Computed values

WSi2 [I4/mmm, tetragonal], Ag atom occupying a Si lattice site (AgSi), rich limits set by the pure elements or spontaneous vacancies, ignoring other compounds
functional: PBEsol on r2SCAN geometries
remark: not checked against measurements; may not be converged with the cell's size
solution energy (W-rich, Ag from bulk Ag): 2.03 eV
solution energy (Si-rich, Ag from bulk Ag): 2.70 eV

Mg_i in amorphous SiO2, charge +1, Fermi level at mid-gap, mean over cells' lowest sites
functional: DFT-r2SCAN
remark: not checked against measurements; a learned potential made the glass
solution energy (against bulk Mg): 0.40 eV
solution energy (against a free Mg atom): -1.31 eV

Al3Ti [I4/mmm, tetragonal], Mo atom occupying a Ti lattice site (MoTi)
functional: PBEsol on r2SCAN geometries
remark: not checked against measurements
solution energy (against bulk Mo and bulk Ti): 0.20 eV

TiSi [Pnma], C trapped at a vacancy of Si, C next to 7 Ti and 2 Si, including the vacancy's formation, C taken from diamond, removed Si referred to the pure element
functional: RPBE on rescaled r2SCAN geometries
remark: not checked against measurements
solution energy (without zero-point energy): 1.99 eV

Si4O5N2 with an amorphous structure, one N2 molecule, at one cell's lowest site, centred 3.06 Å from the nearest atom of the undisturbed glass, closest contact N to O 2.93 Å
functional: r2SCAN+rVV10
remark: not checked against measurements; a learned potential made the glass
solution energy (from the free gas, negative if bound): -0.28 eV
zero-point correction to the solution energy: 0.03 eV

IrSi [Pnma], N trapped at a vacancy of Si, N next to 4 Ir, host Ir displaced off the lattice sites, including the vacancy's formation, N taken from N2 gas, removed Si referred to the pure element
functional: RPBE on rescaled r2SCAN geometries
remark: not checked against measurements
solution energy (without zero-point energy): 4.41 eV
solution energy (with zero-point energy from r2SCAN): 4.44 eV

an extra Li atom in amorphous Y2Si2O7, charge +1, Fermi level at mid-gap, mean over cells' lowest sites
functional: DFT-r2SCAN
remark: not checked against measurements; a learned potential made the glass; the glass settled further in some cells
solution energy (against bulk Li): -2.18 eV
solution energy (against a free Li atom): -3.76 eV

HfN [Fm-3m, cubic], Ru interstitial (Ru_i)
functional: RPBE on r2SCAN geometries
remark: not checked against measurements; it pushes an atom of N off its site
solution energy (against bulk Ru): 8.69 eV

Os [P6_3/mmc, hexagonal], substitutional Cu (CuOs)
functional: optB86b-vdW on r2SCAN geometries
remark: not checked against measurements
solution energy (against bulk Cu): 1.37 eV

AlTiN2 [I4_1/amd, tetragonal], Co interstitial (Co_i), an ordered alloy
functional: PBEsol on r2SCAN geometries
remark: not checked against measurements
solution energy (against bulk Co): 5.96 eV

Ta4N5 [I4/m, tetragonal], Ag atom occupying a Ta lattice site (AgTa)
functional: RPBE on r2SCAN geometries
remark: not checked against measurements
solution energy (against bulk Ag and bulk Ta): 4.99 eV

Mo2C [Pbcn, orthorhombic], Ru atom occupying a C lattice site (RuC), rich limits set by the pure elements or spontaneous vacancies, ignoring other compounds
functional: DFT-r2SCAN
remark: not checked against measurements
solution energy (Mo-rich, Ru from bulk Ru): 4.53 eV
solution energy (C-rich, Ru from bulk Ru): 5.04 eV

threefold-coordinated (sp²) amorphous BN, one Kr atom, at one cell's lowest site, centred 2.87 Å from the nearest atom of the undisturbed glass, closest contact Kr to N 3.05 Å
functional: r2SCAN+rVV10
remark: not checked against measurements; the glass is a bond-switching model
solution energy (from the free gas, negative if bound): 0.03 eV
zero-point correction to the solution energy: 0.02 eV

interstitial La impurity in hydrogenated silicon nitride dielectric (amorphous SiN:H, [H] = 20 at.%), charge +2, Fermi level at mid-gap, mean over cells' lowest sites
functional: PBEsol on r2SCAN geometries
remark: not checked against measurements; the glass is a bond-switching model; charge or spin leaves the guest in some cells; the guest binds to a flaw of the glass in some cells
solution energy (against bulk La): -0.96 eV
solution energy (against a free La atom): -5.70 eV

hydrogenated amorphous silicon carbon nitride (SiCN:H) with 39 at.% H (model composition Si36N22C28H54), one Cl2 molecule, at one cell's lowest site, centred 2.22 Å from the nearest atom of the undisturbed glass, closest contact Cl to H 2.43 Å
functional: r2SCAN on r2SCAN+rVV10 geometries
remark: not checked against measurements; the glass is a bond-switching model; for the intact gas, which may also react with the glass
solution energy (from the free gas, negative if bound): 0.68 eV

RuAl [Pm-3m], Cu on Ru's site
functional: optB86b-vdW on r2SCAN geometries
remark: not checked against measurements
solution energy (against bulk Cu and bulk Ru): 0.23 eV

MoP [P-6m2, hexagonal], Cu interstitial (Cu_i)
functional: RPBE on r2SCAN geometries
remark: not checked against measurements
solution energy (against bulk Cu): 3.32 eV

organosilicate glass (SiCOH) with CH2 as a quarter of its bridges (modelled as Si32C16O48H32), one He atom, at one cell's lowest site, centred 2.57 Å from the nearest atom of the undisturbed glass, closest contact He to H 2.59 Å
functional: rev-vdW-DF2 on r2SCAN+rVV10 geometries
remark: not checked against measurements; the glass is a bond-switching model
solution energy (from the free gas, negative if bound): -0.04 eV

amorphous Al2SiO5, one H2O molecule, at one cell's lowest site, centred 1.87 Å from the nearest atom of the undisturbed glass, closest contact H to O 1.39 Å
functional: rev-vdW-DF2 on r2SCAN+rVV10 geometries
remark: not checked against measurements; a learned potential made the glass; for the intact gas, which may also react with the glass
solution energy (from the free gas, negative if bound): -1.28 eV

AlMo3 [Pm-3n, cubic], O interstitial (O_i), most stable site, O next to 1 Al and 3 Mo, O taken from H2O with release of H2
functional: DFT-r2SCAN
remark: not checked against measurements
solution energy (without zero-point energy): 2.42 eV
solution energy (with zero-point energy): 2.23 eV

Ni dissolved interstitially in low-k organosilicate glass (SiCOH) with two CH3 groups for every three Si, charge 0, mean over cells' lowest sites
functional: PBEsol on r2SCAN geometries
remark: not checked against measurements; the glass is a bond-switching model
solution energy (against bulk Ni): 2.84 eV
solution energy (against a free Ni atom): -2.62 eV

MgSiO3 with an amorphous structure, one H2 molecule, at one cell's lowest site, centred 2.13 Å from the nearest atom of the undisturbed glass, closest contact H to Mg 2.09 Å
functional: r2SCAN+rVV10
remark: not checked against measurements; a learned potential made the glass
solution energy (from the free gas, negative if bound): -0.09 eV
zero-point correction to the solution energy: 0.15 eV

TiN [Fm-3m], Pd on N's site
functional: RPBE on r2SCAN geometries
remark: not checked against measurements
solution energy (against bulk Pd and N2): 5.99 eV

TiSi2 [Fddd, orthorhombic], Ge atom occupying a Ti lattice site (GeTi)
functional: RPBE on r2SCAN geometries
remark: not checked against measurements
solution energy (against bulk Ge and bulk Ti): 4.49 eV

organosilicate glass (SiCOH) with one methyl group to three Si (modelled as Si30C10O55H30), one Ne atom, at one cell's lowest site, centred 2.84 Å from the nearest atom of the undisturbed glass, closest contact Ne to H 2.84 Å
functional: rev-vdW-DF2 on r2SCAN+rVV10 geometries
remark: not checked against measurements; the glass is a bond-switching model
solution energy (from the free gas, negative if bound): -0.09 eV

organosilicate glass (SiCOH) with two methyl groups to three Si (modelled as Si27C18O45H54), one CO2 molecule, at one cell's lowest site, centred 2.6 Å from the nearest atom of the undisturbed glass, closest contact O to H 2.51 Å
functional: PBE0-D3(BJ) on r2SCAN+rVV10 geometries
remark: not checked against measurements; the glass is a bond-switching model
solution energy (from the free gas, negative if bound): -0.26 eV

H12Si108 model of a-Si:H with 10% H, one H2 molecule, at one cell's lowest site, centred 2.29 Å from the nearest atom of the undisturbed glass, closest contact H to H 2.27 Å
functional: r2SCAN+rVV10
remark: not checked against measurements; a learned potential made the glass
solution energy (from the free gas, negative if bound): -0.01 eV
zero-point correction to the solution energy: 0.06 eV

H-free a-SiO_xC_y with 9 at.% C (cell composition Si42C10O64), one CO2 molecule, at one cell's lowest site, centred 2.91 Å from the nearest atom of the undisturbed glass, closest contact C to O 2.93 Å
functional: r2SCAN on r2SCAN+rVV10 geometries
remark: not checked against measurements; the glass is a bond-switching model; for the intact gas, which may also react with the glass
solution energy (from the free gas, negative if bound): -0.24 eV

AlNi [Pm-3m, cubic], In atom occupying an Al lattice site (InAl)
functional: PBEsol on r2SCAN geometries
remark: not checked against measurements
solution energy (against bulk In and bulk Al): 1.50 eV

P-doped amorphous SiO2 (PSG) with eight Si atoms for every P atom (simulation cell Si32P4O74), one H2O molecule, at one cell's lowest site, centred 2.3 Å from the nearest atom of the undisturbed glass, closest contact H to O 2.00 Å
functional: r2SCAN on r2SCAN+rVV10 geometries
remark: not checked against measurements; the glass is a bond-switching model
solution energy (from the free gas, negative if bound): -0.40 eV

Ta3N5 with an amorphous structure, one H2O molecule, at one cell's lowest site, centred 2.36 Å from the nearest atom of the undisturbed glass, closest contact H to N 1.85 Å
functional: r2SCAN+rVV10
remark: not checked against measurements; a learned potential made the glass; bonds of the glass change; for the intact gas, which may also react with the glass
solution energy (from the free gas, negative if bound): -0.64 eV
zero-point correction to the solution energy: 0.11 eV

SiO2 with an amorphous structure, one triplet O2 molecule, at one cell's lowest site, centred 3.18 Å from the nearest atom of the undisturbed glass, closest contact O to O 3.11 Å
functional: r2SCAN+rVV10
remark: not checked against measurements; a learned potential made the glass; the search can miss sites where the gas takes an electron or reacts
solution energy (from the free gas, negative if bound): -0.33 eV
zero-point correction to the solution energy: 0.02 eV